Computed values

We ran RPBE on rescaled rev-vdW-DF2 geometries on Cl substituting for one Nb atom at a depth of 3.3 Å in Si-terminated NbSi2(10-12) (Cl shifts off the site during geometry optimization) (remark: the same calculation in rev-vdW-DF2 missed its lab check on pure metals; a host atom moved far off its site; metastable, as a structure with a displaced host atom lies lower) and found that its E_f(Cl_Nb) vs. HCl(g) − 0.5 H2(g) and solid Nb is 5.69 eV and its ΔE_seg (this site minus the equivalent site at 4.1 Å depth) is -0.43 eV.
We ran RPBE on rescaled rev-vdW-DF2 geometries on Pt in place of one Mo atom 2.4 Å below the Si-terminated Mo3Si(110) surface (remark: the same calculation in rev-vdW-DF2 missed its lab check on pure metals) and found that its ΔE_sub (Pt from Pt(s), Mo to Mo(s)) is 0.66 eV and its ΔE_seg (this site minus the equivalent site at 4.1 Å depth) is -0.41 eV.
When one oxygen atom incorporated on the nickel sublattice of NiSi at 1.7 Å below the Ni/Si-terminated (111) face (c > a > b cell setting, O does not stay on the site when relaxed) is calculated with BEEF-vdW on rescaled rev-vdW-DF2 geometries (remark: the same calculation in rev-vdW-DF2 missed its lab check on pure metals; metastable, as the impurity lies lower away from the site), the substitutional defect formation energy E_f (μ_O from gas-phase H2O minus H2, μ_Ni from the ferromagnetic elemental solid) is 1.01 eV.
We ran rev-vdW-DF2 on Br in place of one Si atom 4.4 Å below the Si-terminated tetragonal MoSi2(112) surface (remark: this method missed its lab check on pure metals) and found that its E_f(Br_Si) vs. HBr(g) − 0.5 H2(g) and solid Si is 3.49 eV.
We ran BEEF-vdW on rescaled rev-vdW-DF2 geometries on platinum incorporated at one Si lattice site 1.4 Å beneath the NiSi2(111) surface (Si-terminated) (remark: the same calculation in rev-vdW-DF2 missed its lab check on pure metals) and found that its ΔE_sub (Pt from Pt(s), Si to Si(s)) is -0.32 eV and its ΔE_seg (this site minus the equivalent site at 4.6 Å depth) is 0.29 eV.
When one F atom filling a monovacancy 2.3 Å beneath the Pt(111) surface is calculated with RPBE on rescaled rev-vdW-DF2 geometries (remark: the same calculation in rev-vdW-DF2 missed its lab check on pure metals), the E_f(F_Pt) vs. HF(g) − 0.5 H2(g) and solid Pt is 3.10 eV and the ΔE_seg (this site minus the equivalent site at 4.6 Å depth) is -0.15 eV.
We ran rev-vdW-DF2 on one Cu atom filling a monovacancy 4.6 Å beneath the Ru(10-10) surface (remark: this method missed its lab check on pure metals) and found that its ΔE_sub (Cu from Cu(s), Ru to Ru(s)) is 0.85 eV.
We ran RPBE on rescaled rev-vdW-DF2 geometries on As in place of one Ti atom 1.8 Å below the Si-terminated C54-TiSi2(111) surface (axes a < b < c, As relaxes off the site) (remark: the same calculation in rev-vdW-DF2 missed its lab check on pure metals; the clean surface is partly reconstructed; metastable, as the impurity lies lower away from the site) and found that its E_subst for As replacing Ti, with μ(As) = E(AsH3, gas) − (3/2)E(H2, gas) and μ(Ti) = E(solid Ti) per atom is 2.54 eV and its ΔE_seg (this site minus the equivalent site at 4.7 Å depth) is -1.31 eV.
When one Cl atom filling a monovacancy 4.6 Å beneath the Ta(110) surface (Cl shifts off the site during geometry optimization) is calculated with r2SCAN+rVV10 on rescaled rev-vdW-DF2 geometries (remark: the same calculation in rev-vdW-DF2 missed its lab check on pure metals), the E_f(Cl_Ta) vs. HCl(g) − 0.5 H2(g) and solid Ta is 2.40 eV.
We ran BEEF-vdW on rescaled rev-vdW-DF2 geometries on O substituting for one Al atom in the outermost atomic layer of Al-terminated Al3Ta(110) (O shifts off the site during geometry optimization) (remark: the same calculation in rev-vdW-DF2 missed its lab check on pure metals) and found that its substitution energy ΔE_sub (O reservoir: H2O gas minus H2, Al reservoir: solid Al) is 0.29 eV and its ΔE_seg (this site minus the equivalent site at 5.3 Å depth) is -2.26 eV.
When Ni(111) (FM state) with I on one Ni site 4.0 Å deep is calculated with RPBE on rescaled rev-vdW-DF2 geometries (remark: the same calculation in rev-vdW-DF2 missed its lab check on pure metals), the formation energy of substitutional I on the Ni site, with μ_I from gas-phase HI − ½ H2 and μ_Ni from ferromagnetic bulk Ni is 2.78 eV.
When P in place of one Si atom in the top plane of the Si-terminated TaSi2(10-12) surface is calculated with rev-vdW-DF2 (remark: this method missed its lab check on pure metals), the E_subst for P replacing Si, with μ(P) = E(PH3, gas) − (3/2)E(H2, gas) and μ(Si) = E(solid Si) per atom is -1.10 eV and the ΔE_seg (this site minus the equivalent site at 4.2 Å depth) is -0.66 eV.
When the B_Al defect 2.7 Å beneath the Al-terminated (110) surface of γ-TiAl (indices given with respect to the four-atom unit cell) is calculated with rev-vdW-DF2 (remark: this method missed its lab check on pure metals), the E_subst for B replacing Al, with μ(B) = E(BH3, gas) − (3/2)E(H2, gas) and μ(Al) = E(solid Al) per atom is 0.57 eV and the ΔE_seg (this site minus the equivalent site at 5.5 Å depth) is 0.10 eV.
When substitutional silver on an tungsten site in a-W2C (average over sites) is calculated with RPBE on r2SCAN geometries (remark: not checked against measurements; a learned potential made the glass), the substitution energy relative to bulk Ag and bulk W is 1.74 eV.
When Co(0001) (FM state) with C on one Co site 1.9 Å deep (C shifts off the site during geometry optimization) is calculated with BEEF-vdW on rescaled rev-vdW-DF2 geometries (remark: the same calculation in rev-vdW-DF2 missed its lab check on pure metals), the substitution energy E_sub with μ_C = E(CH4) − 2 E(H2) in the gas phase and μ_Co from FM bulk Co is 3.78 eV and the ΔE_seg (this site minus the equivalent site at 4.0 Å depth) is 0.06 eV.
When Mo(321) (stepped surface) with Br on one top-plane Mo site (Br shifts off the site during geometry optimization) is calculated with r2SCAN+rVV10 on rescaled rev-vdW-DF2 geometries (remark: the same calculation in rev-vdW-DF2 missed its lab check on pure metals), the E_f(Br_Mo) vs. HBr(g) − 0.5 H2(g) and solid Mo is -2.43 eV and the ΔE_seg (this site minus the equivalent site at 4.0 Å depth) is -6.44 eV.
We ran r2SCAN+rVV10 on rescaled rev-vdW-DF2 geometries on Cu_Rh in the outermost atomic layer of Rh(111) (remark: the same calculation in rev-vdW-DF2 missed its lab check on pure metals; the slab may have a lower magnetic state) and found that its ΔE_sub (Cu from Cu(s), Rh to Rh(s)) is -0.02 eV and its ΔE_seg (this site minus the equivalent site at 4.3 Å depth) is -0.53 eV.
When one Ti atom filling a monovacancy 4.1 Å beneath the Cu(111) surface is calculated with r2SCAN+rVV10 on rescaled rev-vdW-DF2 geometries (remark: the same calculation in rev-vdW-DF2 missed its lab check on pure metals), the ΔE_sub (Ti from Ti(s), Cu to Cu(s)) is 0.26 eV.
When S in place of one Al atom 2.1 Å below the Al/Ni-terminated NiAl(110) surface is calculated with BEEF-vdW on rescaled rev-vdW-DF2 geometries (remark: the same calculation in rev-vdW-DF2 missed its lab check on pure metals), the substitution energy ΔE_sub (S reservoir: H2S gas minus H2, Al reservoir: solid Al) is 2.30 eV and the ΔE_seg (this site minus the equivalent site at 4.2 Å depth) is -0.28 eV.
We ran RPBE on r2SCAN geometries on Ru on W's site in amorphous W2N (mean over sites) (remark: not checked against measurements; a learned potential made the glass) and found that its substitution energy relative to bulk Ru and bulk W is -0.13 eV.
When one arsenic atom incorporated on the cobalt sublattice of CoSi at 4.3 Å below the Co/Si-terminated (100) face is calculated with RPBE on rescaled rev-vdW-DF2 geometries (remark: the same calculation in rev-vdW-DF2 missed its lab check on pure metals; the clean slab may be magnetic), the substitution energy of As for Co (As referenced to gas-phase AsH3 minus 3/2 H2, Co to ferromagnetic bulk Co) is 3.96 eV.
When Si-terminated tetragonal WSi2(112) with Sb substituted for one first-layer Si atom is calculated with r2SCAN+rVV10 on rescaled rev-vdW-DF2 geometries (remark: the same calculation in rev-vdW-DF2 missed its lab check on pure metals), the E_subst for Sb replacing Si, with μ(Sb) = E(SbH3, gas) − (3/2)E(H2, gas) and μ(Si) = E(solid Si) per atom is -2.22 eV and the ΔE_seg (this site minus the equivalent site at 4.4 Å depth) is -2.94 eV.
We ran BEEF-vdW on rescaled rev-vdW-DF2 geometries on Si-terminated MnP-type RhSi(011) with Sn substituted for one Rh atom 0.8 Å below the surface (c > a > b cell setting, Sn does not stay on the site when relaxed) (remark: the same calculation in rev-vdW-DF2 missed its lab check on pure metals) and found that its impurity formation energy E_form for Sn in place of Rh, relative to the elemental solids α-Sn and Rh is 1.47 eV.
We ran r2SCAN+rVV10 on rescaled rev-vdW-DF2 geometries on the CoAl(110) slab with one O atom substituted at the Co site 0.2 Å below its Al/Co-terminated surface (O shifts off the site during geometry optimization) (remark: the same calculation in rev-vdW-DF2 missed its lab check on pure metals; the slab may have a lower magnetic state; metastable, as the impurity lies lower away from the site) and found that its substitutional defect formation energy E_f (μ_O from gas-phase H2O minus H2, μ_Co from the ferromagnetic elemental solid) is -0.43 eV and its ΔE_seg (this site minus the equivalent site at 4.1 Å depth) is -2.24 eV.